GaF3(01-12) surface with one added formula unit of GaF3, added Ga atom (originally bonded to 6 F) carrying 3 acac (the surface has 3 F fewer), cell area 2.01 nm²
functional: r2SCAN+rVV10
remark: a state may be metastable; crowded by its periodic images
net Bader charge on the Ga atom: 2.06 e
Σq_Bader over the ligands: -1.73 e
outward displacement Δz of the gallium atom: 0.76 angstrom
minimum Ga-surface bond length: 1.85 angstrom
number of unbroken bonds between the Ga atom and the surface: 1

clean (010) facet of β-Ga2O3, top Ga atom (originally bonded to 3 O) carrying 2 Me2amd (the surface has 2 H on its O atoms; Me2amd = N,N'-dimethylacetamidinate), cell area 1.37 nm²
functional: r2SCAN+rVV10
remark: a state may be metastable; the surface is metastable, as it has a lower form
net Bader charge on the Ga atom: 1.86 e
Σq_Bader over the ligands: -0.91 e
outward displacement Δz of the gallium atom: 1.56 angstrom
minimum Ga-surface bond length: 1.84 angstrom
number of unbroken bonds between the Ga atom and the surface: 2